First-principles data

Within PBEsol ΔSCF on r²SCAN+rVV10 geometries, a Ta atom (in C6H18N3Ta; bonded to 3 N, and to 2 O of the surface) of the adsorbed product of the step O-H* + O-Ta(NMe2)4* → (O)2Ta(NMe2)3* + HNMe2 (earlier: Ta(NMe2)5 binds at O-H and loses NMe2 as HNMe2) on a-InGaZnO4 (6.9 OH/nm²) (at a coverage of 0.86/nm²) (remark: not checked against measurements; one small patch, and a learned potential made the glass; the surface is metastable, as it has a lower form; the product may have lower forms; less sure for a transition metal in a compound) is found to have a core-level Ta 4f7/2 binding-energy shift (relative to Ta bonded to 5 N in gaseous Ta(NMe2)5) of 0.85 eV.

A surface Ta atom (bonded to 5 N, and to O of the adsorbate; 0.6 Å below the adsorbate-free surface's top heavy atom; one of 2 alike) beside intact adsorbed EtCOOH on structurally distorted (100)-oriented cubic TaN with a bare surface (at a coverage of 0.65/nm²) was studied in PBEsol ΔSCF on r²SCAN+rVV10 geometries (remark: its lab check passed, but had no case like this; the thin slab distorts; the surface is metastable, as it has a lower form; the slab is probably too thin, so it may be 0.4 eV off; at best metastable, as a reacted form is lower), where its core-level Ta 4f7/2 binding-energy shift (relative to the substrate's own line) equals -0.17 eV.

A Ta atom (bonded to 5 Cl, and to 3 Co of the surface) of intact adsorbed TaCl5 on bare (0001)-oriented cobalt surface (at a coverage of 1.19/nm²) was studied in PBEsol ΔSCF on r²SCAN+rVV10 geometries (remark: not checked against measurements; about the mean of a spin-split line; less sure for a transition metal in a compound), where its core-level Ta 4f7/2 binding-energy shift (relative to Ta bonded to 5 Cl in gaseous TaCl5, after adding the adsorbate-free surface's work function) equals -4.24 eV.

A Ta atom (in Cl4Ta; bonded to 4 Cl, and to Ta of the surface) of the adsorbed product of the step TaCl5 → TaCl4* + Cl* on bare Ta(110) (coverage 0.81 per nm²) was studied in PBEsol ΔSCF on r²SCAN+rVV10 geometries (remark: not checked against measurements; the product may have lower forms; less sure for a transition metal in a compound), where its core-level Ta 4f7/2 binding-energy shift (relative to Ta bonded to 5 Cl in gaseous TaCl5, after adding the adsorbate-free surface's work function) equals -5.33 eV.

Within HSE06 ΔSCF on r²SCAN+rVV10 geometries, a Ta atom (in C8H24N4Ta; bonded to 4 N, and to F of the surface) of reacted Ta(NMe2)5 (split into C8H24FN4Ta (with F from the slab, with no bond to the surface) and C2H6N (on Si)) on Si(100)-(2×1), with one F on each dimer atom (coverage 0.85 per nm²) (remark: not checked against measurements; other products may be lower; less sure for a transition metal in a compound) is found to have a core-level Ta 4f7/2 binding-energy shift (relative to Ta bonded to 5 N in gaseous Ta(NMe2)5) of 0.96 eV.